We ran DFT-r2SCAN on monoclinic Li₃Co₂NiO₆ (No. 12) ((001) plane strained biaxially by +1.6%) (remark: doubtful: the run may have ended in a false, metastable or unconverged electronic or spin state) and found that its mean density of states in a window of roughly ±0.4 eV centred on EF is 0.723 states/eV per atom, its near-EF spin polarization is -4.33 % and its maximum local spin moment is 2.659 μB.